{"compound": "monoclinic ZrS₃", "space_group": "P2₁/m", "system": "+3% uniaxial strain parallel to [010]", "method": "rVV10", "min. optical phonon freq. at Γ (imag. as negative) [1/cm]": 74.48}
{"compound": "rutile SnO₂", "space_group": "P4₂/mnm", "method": "DFT-HSE06", "calculated band-gap energy [eV]": 2.79, "measured": "band gap 3.6 eV (bulk)"}
{"compound": "orthorhombic Al₅Zn₃", "space_group": "Cmmm", "method": "DFT-PBEsol", "compression modulus [GPa]": 83}
{"compound": "tetragonal GaAlSe₅", "space_group": "I4̄", "system": "at 1.5 GPa", "method": "DFT-r2SCAN", "remark": "without LO-TO splitting", "highest-frequency Γ mode without LO–TO splitting [1/cm]": 389}
{"compound": "rhombohedral Fe₂LiIO₆", "space_group": "R3", "system": "fixed LiNi₂IO₆ cell", "method": "DFT-HSE06", "net magnetic moment μ [Bohr magnetons per atom]": 0.00}
{"compound": "orthorhombic Na₃KRb₂Cs₂S₄", "space_group": "Fmm2", "method": "DFT (LDA)", "harmonic mean of the directional hole effective masses [m_0]": 1.671, "formation energy referenced to the P4mm phases of CsRbNa₂S₂ and CsRbK₂S₂ [meV/atom]": 12.72}
{"compound": "monoclinic Rb₂HOBr", "space_group": "P2₁/m", "method": "r²SCAN+D3(BJ)-ATM", "atomic volume [Å³ per atom]": 25.8}
{"compound": "rhombohedral KF₂", "space_group": "R3̄m", "method": "DFT-PBEsol", "remark": "without LO-TO splitting", "highest-frequency Γ mode without LO–TO splitting [1/cm]": 543}
{"compound": "rhombohedral Zn₇S₄Te₃", "space_group": "R3m", "method": "PET-OMat-S (machine-learned potential)", "min. optical phonon freq. at Γ (imag. as negative) [1/cm]": 26.69, "average κL at 300 K [W/m-K]": 5.791, "phonon thermal conductivity perpendicular to the c-axis at 300 K [W/m-K]": 6.409, "lattice thermal conductivity κL along c at 300 K [W/m-K]": 4.554, "direction-averaged lattice contribution to the thermal conductivity at 300 K with every element isotopically pure [W/m-K]": 5.953}
{"compound": "cubic Ag₇Ir", "space_group": "Fm3̄m", "system": "(001) biaxial strain, ε = -1.5%", "method": "CHGNet 0.3.0 (machine-learned potential)", "atomic volume [Å³ per atom]": 17.2}
{"compound": "Ga2AlAs3", "space_group": "Cmc21", "method": "optPBE-vdW", "harmonic mean of the directional hole effective masses [m_0]": 0.108}
{"compound": "cubic Sn₂C", "space_group": "Fm3̄m", "method": "DFT (LDA)", "remark": "without LO-TO splitting", "highest-frequency Γ mode without LO–TO splitting [1/cm]": 114}
{"compound": "tetragonal ordered Cd₀.₄Hg₀.₆Te", "space_group": "I4̄m2", "method": "DFT-PBEsol", "compression modulus [GPa]": 42}
{"compound": "trigonal Ga₂InN₂As", "space_group": "P3m1", "system": "at 10 GPa", "method": "DFT-PBEsol", "remark": "without LO-TO splitting", "highest-frequency Γ mode without LO–TO splitting [1/cm]": 676}
{"compound": "MgZn4Se5", "space_group": "R3m", "method": "DFT-HSE06", "calculated lowest direct bandgap [eV]": 2.537}
{"compound": "tetragonal ScCaP", "space_group": "P4/nmm", "method": "WC", "mean density of states in a window of roughly ±0.2 eV centred on EF [states/eV per atom]": 1.008}
{"compound": "monoclinic PbYGe", "space_group": "Pm", "method": "DFT-HSE06", "atomic volume [Å³ per atom]": 24.8}
{"compound": "triclinic Ag₂HPS₄", "space_group": "P1", "method": "DFT-r2SCAN", "harmonic mean of the directional hole effective masses [m_0]": 1.250, "arithmetic mean of the Voigt and Reuss shear moduli [GPa]": 10.47, "Young's modulus (Voigt–Reuss–Hill average) [GPa]": 27.90, "VRH Poisson's ratio": 0.333, "polycrystalline longitudinal elastic wave velocity vl [km s⁻¹]": 3.264}
{"compound": "orthorhombic AlMg₂Si", "space_group": "Amm2", "method": "DFT-PBEsol", "atomic volume [Å³ per atom]": 19.8}
{"compound": "monoclinic Zn₂SrF₆", "space_group": "C2/m", "system": "(001) biaxial strain, ε = +2.4%", "method": "DFT-PBEsol", "ΔE vs. the undeformed cell [meV/atom]": 4.325, "mean in-plane stress σ∥ (positive = tensile) [GPa]": 1.919}
{"compound": "tetragonal Al₂Ga₂Ca", "space_group": "P4/nmm", "method": "DFT-HSE06", "calculated band-gap energy [eV]": 0.00}
{"compound": "Cd2HgZnSe4", "space_group": "Pmm2", "method": "DFT-HSE06", "E_form [eV per atom]": -0.67}
{"compound": "rhombohedral B₃Al₂P₂Sb₃", "space_group": "R3m", "method": "rMS-RPBEl", "harmonic mean of the directional hole effective masses [m_0]": 0.292}
{"compound": "monoclinic CaCdBa₂Se₄", "space_group": "P2/m", "method": "DFT-r2SCAN", "ρ [g/cc]": 5.107, "mean distance to the closest neighbouring atom [Å]": 3.036, "unit cell dimension a [Å]": 7.619, "lattice constant b [Å]": 4.398, "c lattice constant [Å]": 7.676, "conventional unit-cell parameter β [degrees]": 110.1}